First-principles data

When C$_{4}$O$_{6}$Y$_{2}$ (space group No. 12) is calculated with r2SCAN+rVV10, the static k value is 8.7.